Crystal, Symmetry, Case, Theory, Result
wurtzite OZn, -, biaxially strained by -1.2% in the (10-10) plane, GGA-PBEsol, E(ε) − E(0) 1.930 meV atom⁻¹; direction-averaged in-plane stress σip (positive for tension) -2.171 GPa
PtV, "P4/mmm, tetragonal", -2% strain applied along the [001] axis, PET-OMat-S (machine-learned potential), E(ε) − E(0) 5.126 meV atom⁻¹; axial stress under uniaxial loading (tensile positive) -5.704 GPa